Calculated properties

PdCu<sub>2</sub> (C2/m), pressurized to 8 GPa
functional: r2SCAN
volume: 12.2 Å^3/atom

Ru<sub>5</sub>Ga (Cmmm)
functional: N12
volume: 13.7 Å^3/atom

Mg<sub>5</sub>S<sub>4</sub>Te (I-4)
functional: PBEsol
volume: 24.4 Å^3/atom

ScWF<sub>6</sub> (Fm-3m)
functional: r2SCAN
volume: 16.6 Å^3/atom